Crystal, Case, Functional, Result
gas-phase protonolysis TS for SiH2I2 + CH3CH2OH → SiH2IOCH2CH3 + HI, singlet path, ωB97X-D3(BJ), distance between the Si and I atoms of the bond being broken 2.93 Å; Si-I Mayer bond order (breaking bond) 0.53; distance between the H and O atoms of the bond being broken 1.03 Å; H-O Mayer bond order (breaking bond) 0.73; Si···O separation in the nascent bond 1.79 Å; Si–O Mayer bond order (forming bond) 0.76
transition state of the gas-phase ligand metathesis of HfI4 with SiH(CH3)3 yielding HfHI3 and SiI(CH3)3, singlet path, ωB97X-D3(BJ), Si···I separation in the nascent bond 2.68 Å; Si–I Mayer bond order (forming bond) 0.67